Computed values

According to r2SCAN+SOC, Va(Y)⁰ in Ni5YB2 (space group Immm, #71) (32-atom cell) has an average DOS within approximately ±0.4 eV of the Fermi level of 0.505 states/eV per atom. At the PBEsol+DMFT level, Ni3Fe2Hf (space group Imm2, #44) shows a calculated bandgap of 0.00 eV. At the PBEsol level, Va(In)⁰ (site 2 of 2) in In3YTe4 (space group R-3m, #166) (32-atom cell) shows an average DOS within approximately ±0.4 eV of the Fermi level of 0.286 states/eV per atom. At the PET-OMat-S (machine-learned potential) level, Br(S) in ordered ZnS0.2Se0.6Te0.2 (space group R3m, #160) (1 in 4) shows an energy of substitution of 0.64 eV.